Within DFT (r2SCAN), interstitial hydrogen in amorphous indium tin oxide (In:Sn = 9:1) (charge -1, as a hydroxyl whose O is bonded to Sn at 2.20 Å, In at 2.26 Å, In at 2.32 Å, with the next O 1.39 Å from H) (remark: a learned potential made the glass; this method's wavenumbers just missed their lab check) is found to have a harmonic ν(O-H) of 2080 cm^-1, a d_O-H of 1.052 angstrom and a Q<sub>B</sub>(H) of 0.62 e.

H at an interstitial site in amorphous In-Sn-Zn oxide (In:Sn:Zn = 1:1:1 at. ratio) (charge -1, as a hydroxyl whose O is bonded to Zn at 1.97 Å, Sn at 2.08 Å, with the next O 1.98 Å from H) was studied in DFT (r2SCAN) (remark: a learned potential made the glass; this method's wavenumbers just missed their lab check), where its harmonic ν(O-H) equals 3406 cm^-1, its d_O-H equals 0.983 angstrom and its Q<sub>B</sub>(H) equals 0.62 e.

Within DFT (r2SCAN), H at an interstitial site in amorphous In-Hf-Zn oxide (In:Hf:Zn = 3:1:2 at. ratio) (charge +1, as a hydroxyl whose O is bonded to Zn at 2.06 Å, Zn at 2.14 Å, In at 2.16 Å, with the next O 1.67 Å from H) (remark: a learned potential made the glass; this method's wavenumbers just missed their lab check) is found to have a harmonic ν(O-H) of 2899 cm^-1, a d_O-H of 1.007 angstrom and a Q<sub>B</sub>(H) of 0.62 e.

interstitial H in amorphous In-Nb oxide (In:Nb = 5:1) (charge -1, as a hydroxyl whose O is bonded to In at 2.22 Å, Nb at 2.26 Å, In at 2.27 Å, with the next O 1.72 Å from H) was studied in DFT (r2SCAN) (remark: a learned potential made the glass; this method's wavenumbers just missed their lab check), where its harmonic ν(O-H) equals 3410 cm^-1, its d_O-H equals 0.979 angstrom and its Q<sub>B</sub>(H) equals 0.61 e.

Within DFT (r2SCAN), hydrogen interstitial (H_i) in a-InGaZnO<sub>4</sub> quenched at a rate of 3 K/ps (charge +1, as a hydroxyl whose O is bonded to Zn at 1.90 Å, Zn at 1.95 Å, Zn at 2.03 Å, with the next O 1.5 Å from H) (remark: a learned potential made the glass; this method's wavenumbers just missed their lab check) is found to have a harmonic ν(O-H) of 2428 cm^-1, a d_O-H of 1.032 angstrom and a Q<sub>B</sub>(H) of 0.63 e.

interstitial hydrogen in amorphous indium silicon oxide (In:Si = 14:1) (charge -1, as a hydroxyl whose O is bonded to In at 2.21 Å, In at 2.31 Å, with the next O 1.51 Å from H) was studied in DFT (r2SCAN) (remark: a learned potential made the glass; this method's wavenumbers just missed their lab check), where its harmonic ν(O-H) equals 2699 cm^-1, its d_O-H equals 1.015 angstrom and its Q<sub>B</sub>(H) equals 0.61 e.